Simulation summary

- CF₄ adsorbed on the Rh (111) facet: rev-vdW-DF2 longest intra-adsorbate F-C bond length 1.34 angstrom